Simulation summary

substitutional Ge on the Ir site in amorphous Ir45Ta55, mean value over the sites sampled | RPBE on r2SCAN geometries (remark: not checked against measurements; a learned potential made the glass; only 2 sites gave a value; sites were chosen for an easy hop of the host's atom) | binding energy of the solute–V_Ir pair at neighbouring sites (positive = bound): 0.13 eV | hopping barrier to a neighbouring vacant Ir site: 0.55 eV